DFT results

Au₈In₂Sb in C2/m
functional: r2SCAN meta-GGA
density of electronic states g(E) within roughly 0.4 eV on either side of the Fermi level: 0.313 states/eV per atom